{"compound": "Co in fcc Cu (at the Σ3 (112)[1-10] STGB)", "system": "sitting substitutionally on Cu positions, solute excess counted as 3.19 solute atoms per nm²", "method": "LDA", "remark": "the solute's site lies off the boundary plane", "magnetic moment of the Co solute [μB]": 1.13}